First-principles data

| Compound | Case | Functional | Remark | Result |
|---|---|---|---|---|
| gaseous SiCl2(NCO) | name: dichloro(isocyanato)silicon | PBE0-D3(BJ)//ωB97X-D3(BJ) | not checked against measurements | vertical ionization potential 9.01 eV; adiabatic ionization energy 7.73 eV; VEA 1.79 eV; adiabatic EA 2.77 eV; anion vertical detachment energy 3.65 eV |
| gaseous Mg(OH) | name: hydroxomagnesium | B2GP-PLYP-D3(BJ)//ωB97X-D3(BJ) | not checked against measurements | vertical ionization potential 7.53 eV; adiabatic ionization energy 7.46 eV; VEA 0.97 eV; adiabatic EA 1.05 eV; anion vertical detachment energy 1.10 eV |
| gaseous VF5 | name: vanadium pentafluoride | PBE0-D3(BJ)//ωB97X-D3(BJ) | not checked against measurements | vertical ionization potential 14.63 eV; adiabatic ionization energy 12.94 eV; VEA 3.65 eV; adiabatic EA 4.22 eV; anion vertical detachment energy 4.76 eV |
| gaseous BiF5 | name: bismuth pentafluoride | PBE0-D3(BJ)//ωB97X-D3(BJ) | not checked against measurements | vertical ionization potential 14.60 eV; adiabatic ionization energy 13.46 eV; VEA 3.80 eV; adiabatic EA 4.76 eV; anion vertical detachment energy 5.44 eV |
| gaseous ScMe | name: methylscandium | PBE0-D3(BJ)//ωB97X-D3(BJ) | not checked against measurements; not a one-electron transition, so may not be a spectrum's first strong band | vertical ionization potential 6.08 eV |
| gaseous GeEt2Cl2 | name: dichlorodiethylgermane | r2SCAN-D4//ωB97X-D3(BJ) | not checked against measurements | vertical ionization potential 9.55 eV; adiabatic ionization energy 9.08 eV; adiabatic EA 0.79 eV; anion vertical detachment energy 2.62 eV |
| gaseous WMe6 | name: hexamethyltungsten | B2GP-PLYP-D3(BJ)//ωB97X-D3(BJ) | not checked against measurements | vertical ionization potential 8.63 eV; IP_ad (cation rearranges during geometry optimization) 6.04 eV; VEA 0.98 eV; adiabatic EA 1.49 eV; anion vertical detachment energy 1.63 eV |
| gaseous CH2FO | name: fluoromethoxy radical | r2SCAN-D4//ωB97X-D3(BJ) | not checked against measurements | vertical ionization potential 12.00 eV; IP_ad (cation rearranges during geometry optimization) 7.40 eV; VEA 1.94 eV; anion vertical detachment energy 2.75 eV |